First-principles data

r2SCAN predicts that orthorhombic Ba$_{3}$Ga$_{2}$GeSi [Imm2, orthorhombic] has a reflectance at 450 nm of 44 %, a reflectance at 550 nm of 41 %, a reflectance at 633 nm of 42 % and a reflectance at 650 nm of 43 %.
r2SCAN gives hexagonal Y$_{2}$Rh$_{9}$B$_{6}$ [P6/mmm, hexagonal] a reflectance at 450 nm of 40 %, a reflectance at 550 nm of 47 %, a reflectance at 633 nm of 52 % and a reflectance at 650 nm of 53 %.
r2SCAN predicts that orthorhombic CuAu$_{5}$ [Cmmm, orthorhombic] has a reflectance at 450 nm of 46 %, a reflectance at 550 nm of 57 %, a reflectance at 633 nm of 74 % and a reflectance at 650 nm of 79 %.
r2SCAN gives In8Sb [I4/mmm] a reflectance at 450 nm of 83 %, a reflectance at 550 nm of 86 %, a reflectance at 633 nm of 85 % and a reflectance at 650 nm of 85 %.
r2SCAN gives orthorhombic Ta$_{6}$Mo$_{5}$Sb [Immm, orthorhombic] a reflectance at 450 nm of 54 %, a reflectance at 550 nm of 56 %, a reflectance at 633 nm of 59 % and a reflectance at 650 nm of 59 %.
r2SCAN gives Pr12Re5C15 [P-62m] a reflectance at 450 nm of 42 %, a reflectance at 550 nm of 42 %, a reflectance at 633 nm of 43 % and a reflectance at 650 nm of 44 %.
r2SCAN predicts that WNiPt3 [C2/c] has a reflectance at 450 nm of 65 %, a reflectance at 550 nm of 63 %, a reflectance at 633 nm of 62 % and a reflectance at 650 nm of 62 %.
r2SCAN gives monoclinic Ag$_{2}$Zn$_{5}$ [C2/m, monoclinic] a reflectance at 450 nm of 75 %, a reflectance at 550 nm of 76 %, a reflectance at 633 nm of 77 % and a reflectance at 650 nm of 77 %.
r2SCAN gives trigonal TaNbC [P3m1, trigonal] a reflectance at 450 nm of 49 %, a reflectance at 550 nm of 51 %, a reflectance at 633 nm of 51 % and a reflectance at 650 nm of 52 %.
r2SCAN gives tetragonal Ag$_{2}$AuBi [P4/mmm, tetragonal] a reflectance at 450 nm of 60 %, a reflectance at 550 nm of 66 %, a reflectance at 633 nm of 70 % and a reflectance at 650 nm of 71 %.
r2SCAN gives orthorhombic SnGeS$_{2}$ [Pmm2, orthorhombic] a reflectance at 450 nm of 52 %, a reflectance at 550 nm of 49 %, a reflectance at 633 nm of 47 % and a reflectance at 650 nm of 46 %.
r2SCAN gives tetragonal Y$_{4}$Mg$_{3}$Ru [P4/mmm, tetragonal] a reflectance at 450 nm of 49 %, a reflectance at 550 nm of 50 %, a reflectance at 633 nm of 51 % and a reflectance at 650 nm of 51 %.
r2SCAN predicts that orthorhombic Cu$_{2}$AuGa [Pmmn, orthorhombic] has a reflectance at 450 nm of 53 %, a reflectance at 550 nm of 59 %, a reflectance at 633 nm of 73 % and a reflectance at 650 nm of 75 %.
r2SCAN gives rhombohedral LaHfN$_{2}$ [R$\bar{3}$m, rhombohedral] a reflectance at 450 nm of 15 %, a reflectance at 550 nm of 13 %, a reflectance at 633 nm of 42 % and a reflectance at 650 nm of 50 %.
r2SCAN gives monoclinic Pd$_{8}$Pt$_{2}$Bi [C2/m, monoclinic] a reflectance at 450 nm of 62 %, a reflectance at 550 nm of 66 %, a reflectance at 633 nm of 69 % and a reflectance at 650 nm of 70 %.
r2SCAN predicts that tetragonal Ba$_{2}$Pd$_{3}$AgIn$_{4}$ [P$\bar{4}$m2, tetragonal] has a reflectance at 450 nm of 45 %, a reflectance at 550 nm of 71 %, a reflectance at 633 nm of 70 % and a reflectance at 650 nm of 70 %.
r2SCAN predicts that tetragonal Hf$_{4}$NiAs [I422, tetragonal] has a reflectance at 450 nm of 48 %, a reflectance at 550 nm of 48 %, a reflectance at 633 nm of 53 % and a reflectance at 650 nm of 53 %.
r2SCAN gives orthorhombic Ca$_{3}$Pd$_{6}$Bi$_{5}$ [Immm, orthorhombic] a reflectance at 450 nm of 44 %, a reflectance at 550 nm of 43 %, a reflectance at 633 nm of 54 % and a reflectance at 650 nm of 56 %.
r2SCAN gives MgPtGe2 [Cmcm] a reflectance at 450 nm of 58 %, a reflectance at 550 nm of 53 %, a reflectance at 633 nm of 55 % and a reflectance at 650 nm of 56 %.
r2SCAN predicts that cubic Nb$_{3}$Mn [Fm$\bar{3}$m, cubic] has a reflectance at 450 nm of 57 %, a reflectance at 550 nm of 68 %, a reflectance at 633 nm of 69 % and a reflectance at 650 nm of 68 %.
r2SCAN gives Cu4Zn5Al [C2/m] a reflectance at 450 nm of 61 %, a reflectance at 550 nm of 71 %, a reflectance at 633 nm of 77 % and a reflectance at 650 nm of 78 %.
r2SCAN gives Y3Pt3Zn [Cmcm] a reflectance at 450 nm of 43 %, a reflectance at 550 nm of 56 %, a reflectance at 633 nm of 61 % and a reflectance at 650 nm of 61 %.
r2SCAN predicts that tetragonal Sc$_{5}$Ir$_{4}$In [P4/mmm, tetragonal] has a reflectance at 450 nm of 38 %, a reflectance at 550 nm of 48 %, a reflectance at 633 nm of 57 % and a reflectance at 650 nm of 59 %.
r2SCAN gives orthorhombic SrNiZn$_{2}$Ga [Imm2, orthorhombic] a reflectance at 450 nm of 52 %, a reflectance at 550 nm of 58 %, a reflectance at 633 nm of 60 % and a reflectance at 650 nm of 60 %.